DFT results

r2SCAN meta-GGA run on rhombohedral MgTe6O13 (R-3) finished: conduction-band Fröhlich electron–phonon coupling constant = 5.90
r2SCAN+rVV10 run on Pmmn Cu3Sn(100) on Fm-3m ScB12(111) finished: work per unit area to separate the interface into two free surfaces = 2.59 J/m², Φ(Cu3Sn) − Φ(ScB12) = -0.96 eV
DD-RSH-CAM run on monoclinic TiGe2O6 (C2/c), missing oxygen atom, site (0.13, 0.52, 0.44), multiplicity 8, Wyckoff letter f finished: transition level ε(0/+2) measured from the VBM = 4.30 eV, transition level ε(0/+2) measured down from the CBM = 2.84 eV
r2SCAN+rVV10 run on monoclinic thallium mercury selenide (Tl2Hg3Se4) (C2/c) finished: principal EFG component Vzz at the Tl site = 9.50 ×10²¹ V/m²
r2SCAN meta-GGA run on tetragonal strontium tin ruthenium oxide (Sr3SnRuO7) (I4mm) finished: Curie point Tc = 83 K
r2SCAN+rVV10 with HSE06 band edges run on hexagonal ordered Ba1.5Sr1.5SbN (P63/mmc), interstitial hydrogen, in the growth environment that most promotes this defect finished: energy of formation for net charge +1 with the electron chemical potential at the VBM = -0.50 eV
r2SCAN meta-GGA run on rhombohedral NiIr2Pd intermetallic (R-3m) finished: unsigned quadrupole coupling constant (QCC) of Ir = 107 MHz, position of the highest-frequency peak in the iridium NQR spectrum = 53.5 MHz
r2SCAN with HSE06 band edges run on orthorhombic LaGaOS2 (Pbcm), fluorine on the oxygen site, in the growth environment that most promotes this defect finished: energy of formation for net charge +1 with the electron chemical potential at the VBM = -0.06 eV
HSE06 hybrid DFT run on MgSnO3 (R3c), Mg vacancy (remark: further charges may be stable) finished: transition level ε(-1/0) measured from the VBM = 1.55 eV, transition level ε(-1/0) measured down from the CBM = 2.60 eV
r2SCAN+rVV10 run on P213 CoSi(110) on Fd-3m C(110) finished: interface dipole (ID) = -0.40 eV
r2SCAN+rVV10 shifted to the HSE06 gap run on BaYMnSe4 (P-1) finished: computed absorption onset relative to the band gap = 0.04 eV, direct optical absorption coefficient α at λ = 589 nm = 16 per μm
r2SCAN + spin-orbit coupling run on orthorhombic lanthanum indium sulfide (LaInS3) (Pnma) (remark: The undoped crystal's own electrons and holes change the coefficient by 10 μV/K or more up to 10¹⁸ per cm³ at 900 K, and the second set's often at heavier doping and lower temperature too. Those values hang on the gap, and on giving electrons and holes the same relaxation time. r2SCAN usually makes a gap too narrow. HSE06 gives these bands a gap of 1.79 eV) finished: a-axis Seebeck coefficient αa (undoped, T = 600 K) = 74 μV/K, intrinsic Seebeck coefficient along the b axis at 600 K = -481 μV/K, Seebeck tensor component Scc at 600 K without doping = -1092 μV/K
r2SCAN meta-GGA run on IrAsSe (P213), 193Ir Mössbauer spectrum finished: Ir Mössbauer ΔEQ = -1.08 mm/s, principal EFG component Vzz at the Ir site = -6.98 ×10²¹ V/m², Ir-site field-gradient asymmetry parameter = 0.00
r2SCAN+rVV10 run on tetragonal cesium gallium oxide (Cs9GaO4) (I4/mcm) finished: computed Eg = 0.1 eV
r2SCAN + spin-orbit coupling run on trigonal Bi4GeTe6S (P-3m1) (remark: The undoped crystal's own electrons and holes change the coefficient by 10 μV/K or more up to 10¹⁹ per cm³ at 300 K, up to 10²⁰ at 600 K and up to 10²⁰ at 900 K, and the second set's often at heavier doping and lower temperature too. Those values, of which some even have their sign reversed, hang on the gap, and on giving electrons and holes the same relaxation time. r2SCAN can close a real gap. HSE06 gives these bands a gap of 0.06 eV) finished: undoped electrical conductivity over relaxation time along the a axis at 300 K = 0.76 ×10¹⁸ per Ω m s, undoped electrical conductivity over relaxation time along the a axis at 600 K = 2.6 ×10¹⁸ per Ω m s, undoped electrical conductivity over relaxation time along the a axis at 900 K = 5.1 ×10¹⁸ per Ω m s, intrinsic σ/τ along c at 300 K = 0.046 ×10¹⁸ per Ω m s, intrinsic σ/τ along c at 600 K = 0.27 ×10¹⁸ per Ω m s, intrinsic σ/τ along c at 900 K = 0.62 ×10¹⁸ per Ω m s
r2SCAN with HSE06 band edges run on InAlAs2(110) with a VIr3 overlayer (remark: this method failed its lab check) finished: n-type barrier height = 0.55 eV, p-type barrier height = 0.81 eV
r2SCAN meta-GGA run on monoclinic strontium aluminum iridium oxide (Sr6AlIr2O12) (C2/m) finished: DOS at EF with SOC = 0.13 per eV per atom
r2SCAN meta-GGA run on tetragonal LaCu2PuO2Se2 (P4mm) finished: principal EFG component Vzz at the La site = 5.90 ×10²¹ V/m², La-site field-gradient asymmetry parameter = 0.05, unsigned quadrupole coupling constant (QCC) of La = 29.4 MHz, position of the highest-frequency peak in the lanthanum NQR spectrum = 6.30 MHz, principal EFG component Vzz at the Cu site = 0.45 ×10²¹ V/m², Cu-site field-gradient asymmetry parameter = 0.94
r2SCAN meta-GGA run on orthorhombic AuScSnSeS2 (Cmcm) finished: principal EFG component Vzz at the Au site = -41.1 ×10²¹ V/m², Au-site field-gradient asymmetry parameter = 0.04, unsigned quadrupole coupling constant (QCC) of Au = 543 MHz, position of the highest-frequency peak in the gold NQR spectrum = 272 MHz
r2SCAN+rVV10 with HSE06 band edges run on monoclinic Cd2AsCl2 (P21/c), missing chlorine atom, 4e (0.42, 0.2, 0.92), under optimal growth conditions for forming this defect finished: energy of formation for net charge -2 with the electron chemical potential at the VBM = 3.91 eV, energy of formation for net charge -3 with the electron chemical potential at the VBM = 5.40 eV
r2SCAN meta-GGA run on tetragonal sodium bismuth fluoride (Na2BiF6) (P42/mnm) finished: convex hull distance ΔE_hull = 60 meV atom⁻¹, cohesive energy (E_coh) = 3.66 eV per atom, volumetric mass density = 4.40 g/cm3, formation energy with SOC = -2.519 eV per atom
r2SCAN + spin-orbit coupling run on rhombohedral BiSb3Te6 (R3m), holes (remark: The undoped crystal's own electrons and holes change the coefficient by 10 μV/K or more up to 10¹⁹ per cm³ at 300 K, up to 10¹⁹ at 600 K and up to 10²⁰ at 900 K, and the second set's often at heavier doping and lower temperature too. Those values hang on the gap, and on giving electrons and holes the same relaxation time. r2SCAN usually makes a gap too narrow. HSE06 gives these bands a gap of 0.13 eV) finished: thermopower S with 1e+21 carriers/cm³ at 900 K = 82 μV/K
r2SCAN + spin-orbit coupling run on Cr4VTe8 (P-3m1) finished: magnetic anisotropy constant K = 0.92 MJ/m³, magnetic anisotropy energy (MAE) = 0.38 meV per magnetic atom, anisotropy field Ba = 4.8 T, dimensionless magnetic hardness (κ) = 2.25, theoretical (BH)_max = 45 kJ/m³
r2SCAN+rVV10 with HSE06 band edges run on tetragonal barium bismuth oxide (Ba4Bi2O) (I4mm), barium self-interstitial, in the growth environment that most promotes this defect (remark: further charges may be stable) finished: midgap formation energy = 0.41 eV
HSE06 + spin-orbit coupling run on calcium acetylide-III (C2/m), holes finished: thermopower S with 1e+18 carriers/cm³ at 300 K = 758 μV/K, thermopower S with 1e+19 carriers/cm³ at 300 K = 560 μV/K, thermopower S with 1e+20 carriers/cm³ at 300 K = 363 μV/K, thermopower S with 1e+21 carriers/cm³ at 300 K = 178 μV/K
r2SCAN with HSE06 band edges run on rhombohedral silver bismuth diselenide, silver on the bismuth site, in the growth environment that most promotes this defect (remark: further charges may be stable) finished: midgap formation energy = 0.22 eV
r2SCAN+rVV10 run on P-43m Cu3NbS4(110) on F-43m BN(110) finished: work per unit area to separate the interface into two free surfaces = 0.36 J/m²
r2SCAN meta-GGA run on CaIrPtGe2 (P4/nmm) finished: unsigned quadrupole coupling constant (QCC) of Ir = 239 MHz, position of the highest-frequency peak in the iridium NQR spectrum = 119 MHz, principal EFG component Vzz at the Pt site = -11.4 ×10²¹ V/m², Pt-site field-gradient asymmetry parameter = 0.00
r2SCAN meta-GGA run on orthorhombic Ba3Pu2O5S2 (Cmcm) finished: saturation magnetization = 0.38 T
r2SCAN+rVV10 run on C2/m Ni3Sn4(100) on Pna21 ZnGeN2(120) (remark: this method failed a lab check: work of separation) finished: work per unit area to separate the interface into two free surfaces = 1.83 J/m²
HSE06 + spin-orbit coupling run on trigonal Ge2As2Se5 (P-3m1) finished: S_undoped(300 K) with DOS scattering = -258 μV/K
r2SCAN meta-GGA run on monoclinic lithium manganese platinum oxide (Li3MnPtO6) (C2) finished: Weiss constant θ = 3.8 K, highest magnon speed = 8.0 km s⁻¹